Within r2SCAN+U, brannerite-type manganese metavanadate is found to have a ΘCW of 67 K.
Within r2SCAN+rVV10, MnN₂Cl₂ (#12) is found to have a ΘCW of -20 K.
Within r²SCAN, SrGeIrO₆ (#163) is found to have a ΘCW of -292 K.
Mn(HSO4)2 (P21/c) was studied in r2SCAN+U, where its ΘCW equals -12 K.